DFT results

Li2Ba2NpS5 in C2/m by r2SCAN -> distance to the next valence band of its spin 0.01 eV
RbCr3O8 in C2/m by r²SCAN+U -> distance to the next valence band of its spin 0.06 eV
RbNaCuBr4 in P-1 by r²SCAN+rVV10 -> distance to the next valence band of its spin 0.00 eV
KZnCrF6 in P-31c by r²SCAN+U -> distance to the next valence band of its spin 0.00 eV, distance to the valence top of the other spin 1.40 eV
Sr3LaCu4O8 in Pmc21 by r2SCAN -> distance to the next valence band of its spin 0.01 eV
CoMn(PO4)2 in P21/m by r²SCAN+U -> distance to the next valence band of its spin 0.02 eV
MnInAlS4 in Imma by r2SCAN -> distance to the next valence band of its spin 0.00 eV
EuB2S4 in P21/c by r2SCAN -> distance to the next valence band of its spin 0.00 eV, distance to the valence top of the other spin 1.98 eV
Ag2As2O7 in C2/m by r2SCAN -> distance to the next valence band of its spin 0.00 eV
U3Pt3Sb4 in I-43d by r2SCAN -> distance to the next valence band of its spin 0.07 eV
Sr3LaCo2Ta2O12 in Pm by r²SCAN+U -> distance to the next valence band of its spin 0.06 eV
Na3EuF6 in R-3 by r2SCAN -> distance to the next valence band of its spin 0.00 eV, distance to the valence top of the other spin 1.87 eV
K2NpO2Cl4 in C2/m by r²SCAN+rVV10 -> distance to the next valence band of its spin 0.65 eV, distance to the valence top of the other spin 0.61 eV
Nd3BeCrS7 in P63 by r2SCAN -> distance to the next valence band of its spin 0.00 eV
Na3CeSc2S6 in C2/m by r2SCAN -> distance to the next valence band of its spin 1.99 eV, distance to the valence top of the other spin 1.96 eV
CuHfF6 in C2/m by r2SCAN -> distance to the next valence band of its spin 0.85 eV
WH2Br6 in C2/c by r²SCAN+U+rVV10 -> distance to the next valence band of its spin 0.13 eV
RbPu(AsO4)2 in P-1 by r2SCAN -> distance to the next valence band of its spin 0.04 eV
NaCdCrCl6 in P-31c by r²SCAN+U+rVV10 -> distance to the next valence band of its spin 0.00 eV
CoSc6Br10 in P-1 by r²SCAN+rVV10 -> distance to the next valence band of its spin 0.01 eV
Cs2Ag2USe4 in C2/m by r²SCAN+rVV10 -> distance to the next valence band of its spin 0.31 eV
MnSe3O9 in Cc by r²SCAN+U -> distance to the next valence band of its spin 0.03 eV
HgMo(SO4)2 in R-3 by r²SCAN+U -> distance to the next valence band of its spin 0.25 eV
Na5CmO4 in Immm by r2SCAN -> distance to the next valence band of its spin 0.10 eV
K3NpS4 in P2/c by r²SCAN+rVV10 -> distance to the next valence band of its spin 0.03 eV
Li6CuCl8 in I4/mmm by r2SCAN -> distance to the next valence band of its spin 0.38 eV
CsK2MnBr5 in I4/mcm by r²SCAN+U+rVV10 -> distance to the next valence band of its spin 0.05 eV
Ba2YAmO6 in Fm-3m by r2SCAN -> distance to the next valence band of its spin 0.08 eV
CrPO4 in Pnma by r²SCAN+U -> distance to the next valence band of its spin 0.00 eV
Rb2Co(H2P2O7)2·2H2O in P-1 by r²SCAN+U -> distance to the next valence band of its spin 0.02 eV, distance to the valence top of the other spin 0.57 eV
Fe2Mo2O7(SeO3)2·H2O in C2/c by r²SCAN+U -> distance to the next valence band of its spin 0.00 eV
K2TaCl6 in I4/mmm by r²SCAN+rVV10 -> distance to the next valence band of its spin 2.91 eV